| Compound | Symmetry | System | Functional | Remark | Result |
|---|---|---|---|---|---|
| KNb$_{2}$O$_{6}$Rb | P4/mmm, No. 123 | under uniaxial strain of +0.8% in the [001] direction | r2SCAN | doubtful | hole mass (harmonic mean over directions) 1.470 m_e |
| Ba$_{3}$WO$_{6}$ (tribarium tungstate) | R$\bar{3}$, No. 148 | - | r2SCAN | doubtful | hole mass (harmonic mean over directions) 3.918 m_e |
| SiGe5N8 | Pm | +1.5% shear strain between [010] and [001] | PBE | doubtful | hole mass (harmonic mean over directions) 8.515 m_e |
| BiOS$_{2}$Sc | P4/nmm, No. 129 | - | PBE+D3(BJ)-ATM | - | hole mass (harmonic mean over directions) 0.198 m_e |
| InGa3P4 | Cm | - | GLLB-SC | - | hole mass (harmonic mean over directions) 0.238 m_e |
| AlNbO$_{4}$ (aluminum niobate) | P$\bar{4}$m2, No. 115 | - | MS2 | doubtful | hole mass (harmonic mean over directions) 1.050 m_e |
| CaSO4 | F-43m | - | PBE | doubtful | hole mass (harmonic mean over directions) 3.949 m_e |
| Ge$_{5}$N$_{8}$Sn | Pm, No. 6 | - | PBE | doubtful | hole mass (harmonic mean over directions) 5.606 m_e |
| AgAlK$_{4}$Sn$_{2}$ | C2/m, No. 12 | - | LDA | doubtful: the gap is so narrow that the bands may be inverted | hole mass (harmonic mean over directions) 0.789 m_e |
| Ge3SiO8 | P2/m | +1% biaxial strain in the (100) plane | PBE | - | hole mass (harmonic mean over directions) 1.429 m_e; energy relative to the unstrained cell 2.285 meV/atom; mean in-plane stress, positive in tension 4.137 GPa |
| AlN (aluminum nitride) | - | two-dimensional structure | GLLB-SC | - | hole mass (harmonic mean over directions) 2.046 m_e |
| SnC2Si9 | P3 | -1% biaxial strain in the (0001) plane | PBE | - | hole mass (harmonic mean over directions) 0.427 m_e; energy relative to the unstrained cell 3.051 meV/atom; mean in-plane stress, positive in tension -2.768 GPa |
| ZnSiO$_{3}$ (zinc metasilicate) | Imm2, No. 44 | relaxed from the Imm2 structure | r2SCAN | - | hole mass (harmonic mean over directions) 1.050 m_e |
| C$_{4}$PbSi$_{3}$ | Cm, No. 8 | - | r2SCAN | - | hole mass (harmonic mean over directions) 0.615 m_e |
| cubic perovskite BTO | - | - | mBJ | doubtful | hole mass (harmonic mean over directions) 1.329 m_e |
| Al$_{3}$As$_{5}$In$_{2}$ | C2, No. 5 | biaxially strained by -2% in the (001) plane | PBE+D3(BJ) | - | hole mass (harmonic mean over directions) 0.160 m_e |